{"formula": "Fe₃RuP₄", "sg": "C2, monoclinic", "xc": "PET-OMat-S (machine-learned potential)", "shear modulus (Hill average) [GPa]": 55.37, "Young's modulus (Hill average) [GPa]": 151.3, "highest zone-centre vibration of the computed cell [cm⁻¹]": 447.6, "energy of mixing from RuP and FeP in the Immm structure [meV/atom]": 30.65, "Poisson's ratio (Hill average)": 0.366, "longitudinal speed of sound in a polycrystal [km/s]": 6.262}
{"formula": "ordered Ba₂SiTe₃.₅S₀.₅", "sg": "Pm, monoclinic", "xc": "SCAN", "hole mass (harmonic mean over directions) [m_e]": 0.968}
{"formula": "YSc₂Sb₃ (100)", "sg": "I4/mmm, tetragonal", "case": "4.2 Å thick film", "xc": "r2SCAN+SOC", "remark": "doubtful: it includes the strain energy of another functional's geometry", "surface energy [J/m2]": 0.90}
{"formula": "AlB2-type TaB₂ (10-11)", "case": "8.3 Å thick film", "xc": "r2SCAN+SOC", "calculated band gap [eV]": 0.00, "lab value": "bulk TaB2 (P6/mmm): band gap 0 eV (metallic, no gap)"}
{"formula": "V₂W₆CN₇", "sg": "P3m1, trigonal", "case": "P replacing N (site 7 of 7), 4.76% P doping", "xc": "r²SCAN", "density of states within about 0.4 eV of the Fermi level [states/eV per atom]": 0.428}
{"formula": "Ta₅Rh₄Pd (101)", "sg": "P4/mmm, tetragonal", "case": "8.4 Å thick film", "xc": "HSE03", "remark": "doubtful: it includes the strain energy of another functional's geometry", "surface energy [J/m2]": 2.72}
{"formula": "VCrFeSi", "sg": "F-43m, cubic", "case": "neutral antisite vanadium on the Fe sublattice, 32-atom host supercell", "xc": "GGA-PBEsol", "density of states within about 0.4 eV of the Fermi level [states/eV per atom]": 0.904, "spin polarisation near the Fermi level [%]": -14.08, "largest spin moment on one atom [μB]": 0.325}
{"formula": "Ni₇Zn₃ (100)", "sg": "C2/m, monoclinic", "case": "12.4 Å thick film", "xc": "HSE", "remark": "doubtful: the run may have ended in a false, metastable or unconverged electronic or spin state", "density of states within about 0.2 eV of the Fermi level [states/eV per atom]": 0.198, "spin polarisation near the Fermi level [%]": 1.05, "largest spin moment on one atom [μB]": 0.910}
{"formula": "Zn₂GeTe₄", "sg": "C2, monoclinic", "xc": "GW (G0W0@PBEsol)", "calculated band gap [eV]": 0.66}
{"formula": "CrSCl", "sg": "Pmmn, orthorhombic", "xc": "vdW-DF", "volume [Å³/atom]": 21.8}
{"formula": "Pt₃Ge", "sg": "I4/mcm, tetragonal", "xc": "r2SCAN+SOC", "volume [Å³/atom]": 15.3}
{"formula": "YAu₂ (001)", "sg": "I4/mmm, tetragonal", "case": "17.9 Å thick film", "xc": "vdW-DF3-opt2", "work function [eV]": 4.92}